We ran r²SCAN+rVV10 on a Cl atom (in Cl3Ta; bonded to Ta) of the adsorbed product of the step O-H* + O-TaCl4* → (O)2TaCl3* + HCl (earlier: TaCl5 binds at O-H and loses Cl as HCl) on hydroxyl-terminated α-Al$_{2}$O$_{3}$(0001) at a bridging OH coverage of 15.3 nm⁻² (0.73 nm⁻² coverage) (remark: the product may have lower forms) and found that its interatomic distance between bonded Cl and Ta atoms is 2.30 Å and its height above the topmost non-hydrogen atom of the adsorbate-free surface is 2.8 Å.